{"formula": "gas-phase dissociative attachment (e + Ru(OH) → OH + Ru⁻)", "xc": "PBE0-D3(BJ)//ωB97X-D3(BJ)", "remark": "not checked against measurements; an atom's spin-orbit lowering may be too small", "reaction threshold energy from thermochemistry at 0 K [eV]": 2.42}
{"formula": "Pt-Pb-Bi compound PtPb3Bi", "sg": "P42/mnm, #136", "case": "relaxed using the r2SCAN functional", "xc": "r2SCAN+SOC", "remark": "without dispersion, so weakly bound layers or chains may lie too far apart", "⟨vF⟩ [×10⁵ m/s]": 5.46}